DFT results

Formula; Symmetry; Functional; Result
Na2AgPSe4; I-4; r²SCAN+rVV10; "density-of-states mass of conduction electrons 1.1 m_e; conduction-band effective DOS at 300 K 3e+19 cm^-3; energy offset of the second conduction band from the first 1.61 eV; effective mass of holes 1.1 m_e; m_dh* 1.2 m_e; effective density of states in the valence band at 300 K 3.4e+19 cm^-3"
Fr2NaLaCl6; Fm-3m, No. 225; r²SCAN+rVV10; "density-of-states mass of conduction electrons 25 m_e; conduction-band effective DOS at 300 K 3.2e+21 cm^-3; energy offset of the second conduction band from the first 0.08 eV; effective mass of holes 2.6 m_e; m_dh* 10 m_e; effective density of states in the valence band at 300 K 8.3e+20 cm^-3"
NaAgMoBr6; P-31c, No. 163; r²SCAN+U+rVV10; "density-of-states mass of conduction electrons 0.81 m_e; conduction-band effective DOS at 300 K 1.8e+19 cm^-3; energy distance to the next-lowest conduction band with the same spin orientation 0.05 eV; opposite-spin CB edge relative to the overall CB minimum 1.85 eV; effective mass of holes 1.8 m_e; m_dh* 3.5 m_e"
Fr2OsF6; P-3m1; r2SCAN meta-GGA; "density-of-states mass of conduction electrons 27 m_e; conduction-band effective DOS at 300 K 3.5e+21 cm^-3; energy distance to the next-lowest conduction band with the same spin orientation 0.04 eV; effective mass of holes 48 m_e; m_dh* 22 m_e; effective density of states in the valence band at 300 K 2.6e+21 cm^-3"
Sb2Se3; R-3c, No. 167; r²SCAN+rVV10; "density-of-states mass of conduction electrons 0.90 m_e; conduction-band effective DOS at 300 K 2.1e+19 cm^-3; energy offset of the second conduction band from the first 0.42 eV; effective mass of holes 0.15 m_e; m_dh* 0.25 m_e; effective density of states in the valence band at 300 K 3.2e+18 cm^-3"
NaTbSeS; R3m, No. 160; r2SCAN meta-GGA; "density-of-states mass of conduction electrons 1.4 m_e; conduction-band effective DOS at 300 K 4e+19 cm^-3; energy offset of the second conduction band from the first 2.45 eV; effective mass of holes 0.86 m_e; m_dh* 1.7 m_e; effective density of states in the valence band at 300 K 5.7e+19 cm^-3"
TiMnPtAl; F-43m, No. 216; r2SCAN meta-GGA; "density-of-states mass of conduction electrons 2.2 m_e; conduction-band effective DOS at 300 K 8.2e+19 cm^-3; energy offset of the second conduction band from the first 0.15 eV; effective mass of holes 0.66 m_e; m_dh* 1.3 m_e; effective density of states in the valence band at 300 K 3.6e+19 cm^-3"
Fe2CrO5; C2/c, No. 15; r²SCAN+U; "density-of-states mass of conduction electrons 16 m_e; conduction-band effective DOS at 300 K 1.6e+21 cm^-3; energy distance to the next-lowest conduction band with the same spin orientation 0.00 eV; effective mass of holes 5.2 m_e; m_dh* 6.4 m_e; effective density of states in the valence band at 300 K 4.1e+20 cm^-3"